## InBiSe$_2$ (R3m), neutral Se vacancy defect (site 1 of 2), periodic cell with 28 atoms
DFT (r2SCAN) results
calculated widest gap near the Fermi level: 0.216 eV
calculated gap between filled and empty levels: 0.216 eV

## TiCoSn (Pnma), (100) surface plane, 12.4 Å thick layer
HISS results
remark: doubtful: it includes the strain energy of another functional's geometry
surface energy: 1.75 J/m²

## BaSrMn$_2$O$_5$ (P4/mmm), neutral O vacancy defect (site 1 of 2), relative to the pure elements, supercell of 36 atoms
hybrid DFT (HSE06) results
remark: not the ground state; doubtful: it includes the strain energy of another functional's geometry
defect formation energy: 3.01 eV

## aluminum vanadate (AlVO$_4$) (Cmcm), (110) surface plane, 4.5 Å thick layer
DFT (r2SCAN) results
surface energy: 0.73 J/m²

## ordered PbS$_{0.25}$Se$_{0.75}$ (P-1), Te-on-S substitution, 1 of 4 replaced
r2SCAN+SOC results
remark: doubtful: it includes the strain energy of another functional's geometry
substitution energy: 0.45 eV

## 1T-hafnium ditelluride (P-3m1)
r2SCAN+D3(BJ) results
lattice constant a: 3.961 Å
lattice constant c: 6.766 Å
expt.: a = 3.95, c = 6.69 Å (1T)

## RuSn$_2$ (I4/mcm), W-on-Sn substitution, 25% W-doped
DFT-LDA results
density of states within about 0.4 eV of the Fermi level: 0.590 states/eV per atom

## Rb$_2$NiS$_2$ (Immm)
HISS results
calculated smallest direct gap: 3.696 eV

## Cd2MgZnSTe3 (Cm)
PET-OMat-S (machine-learned potential) results
volume: 31.5 Å³ per atom

## zinc tantalate (ZnTa$_2$O$_6$) (P4$_2$/mnm), S-on-O substitution (site 1 of 2), 4.17% S-doped
DD-PBE0+SOC results
calculated widest gap near the Fermi level: 3.751 eV
calculated gap between filled and empty levels: 3.751 eV
expt.: undoped ZnTa2O6 (Pbcn): band gap = 4.36 eV

## Ge3Se4 (C2/m), (010) surface, 9.3 Å film
MGGAC results
density of states within about 0.2 eV of the Fermi level: 0.308 states/eV per atom

## TiNb$_2$Mn$_3$ (P4/mmm), (110) surface plane, 8.5 Å thick layer
mBEEF results
remark: doubtful: it includes the strain energy of another functional's geometry
surface energy: 2.57 J/m²

## Ti4As3 (I-43d)
DFT-LDA results
density of states within about 0.4 eV of the Fermi level: 0.828 states/eV per atom

## Fr2KYBr6(110) (Fm-3m), 12.4 Å thick
SG4 results
electron affinity: 2.23 eV

## Zr$_4$TiSn$_3$O$_{16}$ (Pmm2)
hybrid DFT (HSE06) results
energy of formation: -2.78 eV per atom

## AuPS$_2$, neutral P vacancy defect in a sheet, periodic cell with 32 atoms
hybrid DFT (HSE06) results
remark: doubtful
electron affinity: 5.22 eV